Computed values

WC predicts that ScPt2In in No. 63 has a formation energy of -0.93 eV per atom.

WC gives layered antiperovskite Li7O2Br3 in I4/mmm a formation energy of -1.83 eV per atom.

PET-OMAD-S (machine-learned potential) gives ordered Hg0.2Mg0.8Se0.8Te0.2 in No. 44 a formation energy of -0.92 eV per atom.

HSE gives Ca3SiS in No. 74 a formation energy of -1.06 eV per atom.

GGA-PBEsol gives SnGeSi in No. 12 a formation energy of 0.07 eV per atom.

GGA-PBEsol predicts that Ta2W3Ge in R-3m has a formation energy of -0.04 eV per atom.

LAK gives SrHfIr2Al in No. 119 a formation energy of -0.87 eV per atom.

HSE gives Ga3AlBN5 in R3m (remark: doubtful: it includes the strain energy of another functional's geometry) a formation energy of -0.64 eV per atom.

PET-OMat-S (machine-learned potential) predicts that YZn3Ga4 in P4/mmm has a formation energy of -0.23 eV per atom.

rVV10 gives W2SnSe3S2Te in No. 8 a formation energy of -0.30 eV per atom.

GGA-PBEsol gives NbSi4C5 in No. 44 a formation energy of -0.04 eV per atom.

BEEF-vdW gives In6SbAs5 in Cm a formation energy of -0.08 eV per atom.

r²SCAN gives LaPdSi in No. 109 a formation energy of -0.99 eV per atom.

PET-OMat-S (machine-learned potential) gives ScPdCu4 in No. 216 a formation energy of -0.34 eV per atom.

GGA-PBEsol gives CaInAlTe4 in No. 125 a formation energy of -0.71 eV per atom.

PET-OMat-S (machine-learned potential) predicts that Cu2ScAlCl8 in No. 5 has a formation energy of -1.51 eV per atom.

r²SCAN predicts that VW3CN3 in No. 156 has a formation energy of -0.44 eV per atom.

r²SCAN gives La2AsN in No. 123 a formation energy of -1.33 eV per atom.

GGA-PBEsol predicts that Zr2Pt2GaP in No. 122 has a formation energy of -1.01 eV per atom.

SCAN predicts that BeMg3S2Te2 in R3m (remark: doubtful: it includes the strain energy of another functional's geometry) has a formation energy of -1.14 eV per atom.

r²SCAN+D3(BJ) predicts that RbP3 in No. 140 has a formation energy of 0.03 eV per atom.

MS0 gives TiV2Cr in P4/mmm a formation energy of 0.07 eV per atom.

SevenNet-l3i5 (machine-learned potential) predicts that TiCuGe in P4/nmm has a formation energy of -0.48 eV per atom.

SCAN predicts that TiVNb2O8 in Immm (remark: doubtful: it includes the strain energy of another functional's geometry) has a formation energy of -2.90 eV per atom.

GGA-PBEsol gives RhCu2Al in I4/mmm a formation energy of -0.33 eV per atom.

mBEEF gives ZnCu4S4Te in No. 82 a formation energy of -0.28 eV per atom.

GGA-PBEsol gives CaBiTe3 in No. 12 a formation energy of -0.58 eV per atom.

GGA-PBEsol gives AgCuGa2Se4 in I-42m a formation energy of -0.41 eV per atom.

GGA-PBEsol predicts that La2AuCuGe2 in No. 156 has a formation energy of -0.77 eV per atom.

r²SCAN-L predicts that NbCd3 in No. 221 has a formation energy of 0.14 eV per atom.

HSE predicts that Mo3Cu in No. 10 has a formation energy of 0.28 eV per atom.

r²SCAN+rVV10 predicts that CoPt2Sn in No. 123 (remark: not the ground state) has a formation energy of -0.27 eV per atom.